DFT results

| formula | symmetry | system | functional | result |
|---|---|---|---|---|
| Mn4N | Pm-3m | +1.6% uniaxial strain along [111], other dimensions held | LDA | calculated band gap 0.00 eV |
| Mo2WTaSe8 | Imm2, No. 44 | - | GFN1-xTB (tight binding) | electronic density of states near the Fermi level (within about 0.4 eV) 0.371 states/eV per atom |